Compound & Space group & System & expt. & Functional & Remark & Result \\
\hline
24R-SiC & R3m & +3% biaxial strain in the (0001) plane & unstrained SiC (α, hexagonal, P63mc): hole mass 1 m_e & GFN1-xTB (tight binding) & - & hole mass (harmonic mean over directions) 0.771 m_e \\
CuAlSiO4 & I212121 & at 3 GPa & - & DFT (r2SCAN) & doubtful & hole mass (harmonic mean over directions) 6.615 m_e \\
GaInSc$_2$Y$_4$N$_8$ & Cm, #8 & -3.6% (001) biaxial strain, out-of-plane dimension fixed & - & DFT (PBEsol) & - & hole mass (harmonic mean over directions) 0.647 m_e; energy relative to the unstrained cell 50.48 meV/atom; mean in-plane stress, positive in tension -18.78 GPa \\
ordered Rb$_{0.5}$Li$_{0.5}$H & P4/mmm, #123 & - & - & DFT (r2SCAN) & doubtful & hole mass (harmonic mean over directions) 0.736 m_e \\
BaCaZr$_2$O$_6$ (barium calcium zirconium oxide) & P4/mmm, #123 & - & - & DFT (PBEsol) & doubtful & hole mass (harmonic mean over directions) 1.232 m_e \\
Ga3AlN4 & Pm & -2% biaxial strain in the (001) plane & - & revTPSS & - & hole mass (harmonic mean over directions) 0.514 m_e \\
WMo3S3Te5 & Cm & +2.4% shear strain between [010] and [001] & - & optB88-vdW & - & hole mass (harmonic mean over directions) 1.956 m_e \\
ZnGeP2 & Pna21 & - & ZnGeP2 (chalcopyrite, I-42d): hole mass 0.5 m_e & DFT (PBE) & - & hole mass (harmonic mean over directions) 0.222 m_e \\
ilmenite-type NiMnO$_3$ & - & under uniaxial strain of +4.5% in the [1$\bar{1}$00] direction, other dimensions fixed & - & DFT (r2SCAN) & not the ground state; doubtful & hole mass (harmonic mean over directions) 1.856 m_e \\
LuSi$_2$NbO$_8$ & I$\bar{4}$m2, #119 & - & - & DFT (r2SCAN) & - & hole mass (harmonic mean over directions) 2.352 m_e \\
SnSi$_5$C$_6$ & P3m1, #156 & at a pressure of 1.5 GPa & - & DFT (r2SCAN) & - & hole mass (harmonic mean over directions) 0.604 m_e \\
GeC4Si3 & P3m1 & at 5 GPa & - & DFT (PBE) & - & hole mass (harmonic mean over directions) 0.627 m_e \\
HfSiO4 & P21 & - & - & DFT (PBE) & - & hole mass (harmonic mean over directions) 1.740 m_e \\
Pb8S6SeTe & R-3m & -1.5% uniaxial strain along [0001] & - & SCAN & - & hole mass (harmonic mean over directions) 0.133 m_e; energy relative to the unstrained cell 0.996 meV/atom; uniaxial stress, positive in tension -0.759 GPa \\
Ca$_3$ZnF$_8$ (calcium zinc fluoride) & Cmmm, #65 & -2.4% (100) biaxial strain & - & DFT (PBE) & doubtful & hole mass (harmonic mean over directions) 3.953 m_e \\
Mg$_3$Cd$_2$Zn$_3$Te$_8$ (magnesium cadmium zinc telluride) & Cmm2, #35 & - & - & PBE+D3(BJ) & - & hole mass (harmonic mean over directions) 0.271 m_e \\
SnHfSrBaO$_6$ & P4/nmm, #129 & - & - & DFT (PBEsol) & doubtful & hole mass (harmonic mean over directions) 1.343 m_e \\
InGaAl2O6 & Cm & +1% biaxial strain in the (001) plane & - & WC & - & hole mass (harmonic mean over directions) 0.926 m_e \\
GeSe & - & nanosheet & - & DFT (PBEsol) & - & hole mass (harmonic mean over directions) 0.215 m_e \\
MgCd$_3$Se$_3$Te & P3m1, #156 & - & - & DFT (PBEsol) & - & hole mass (harmonic mean over directions) 0.298 m_e \\
CdLiAsO$_4$ & I$\bar{4}$, #82 & - & - & mBJ & doubtful & hole mass (harmonic mean over directions) 5.334 m_e \\
SnS$_2$ (tin sulfide) & I$\bar{4}$2d, #122 & under +2.4% shear between [001] and [110] & - & revPBE & - & hole mass (harmonic mean over directions) 0.502 m_e \\
ordered MoS$_{1.5}$Te$_{0.5}$ & Pmn2$_1$, #31 & - & - & PBE+D3(BJ) & - & hole mass (harmonic mean over directions) 0.930 m_e; shear modulus (Hill average) 42.38 GPa; Young's modulus (Hill average) 101.9 GPa; Poisson's ratio (Hill average) 0.202 \\
Sn3ZnO4 & P-1 & - & - & r2SCAN+D3(BJ)-ATM & - & hole mass (harmonic mean over directions) 0.961 m_e; energy relative to the Pmm2 order with 35% unlike pairs -9.290 meV/atom \\
Sb2S3 & - & sheet, on the lattice of Sb2Se3 & - & DFT-LDA & - & hole mass (harmonic mean over directions) 0.708 m_e \\
ordered GaP$_{0.5}$As$_{0.5}$ & P3m1, #156 & +4.5% (0001) biaxial strain, out-of-plane dimension fixed & - & DFT (PBEsol) & - & hole mass (harmonic mean over directions) 0.179 m_e; energy relative to the unstrained cell 45.39 meV/atom; mean in-plane stress, positive in tension 6.952 GPa \\
Sc$_2$InAl$_2$N$_5$ (scandium indium aluminum nitride) & C2/m, #12 & - & - & DFT (PBEsol) & doubtful & hole mass (harmonic mean over directions) 0.690 m_e \\
Cu2InGaO4 & P-3m1 & - & - & PBEsol+U & doubtful & hole mass (harmonic mean over directions) 2.469 m_e \\
K3SbCl6 & Fm-3m & - & - & DFT (PBEsol) & - & hole mass (harmonic mean over directions) 1.375 m_e \\
RuO$_4$ (ruthenium oxide) & C2/c, #15 & +0.75% (100) biaxial strain & - & DFT (r2SCAN) & doubtful & hole mass (harmonic mean over directions) 4.338 m_e \\
MoWS$_2$Se$_2$ & Pm, #6 & +1.5% (001) biaxial strain & - & rev-vdW-DF2 & - & hole mass (harmonic mean over directions) 0.755 m_e; energy relative to the unstrained cell 6.190 meV/atom; mean in-plane stress, positive in tension 3.504 GPa \\
tetragonal NbKO$_3$ & - & under uniaxial strain of -2.25% in the [110] direction, other dimensions fixed & - & DFT (r2SCAN) & doubtful & hole mass (harmonic mean over directions) 1.469 m_e \\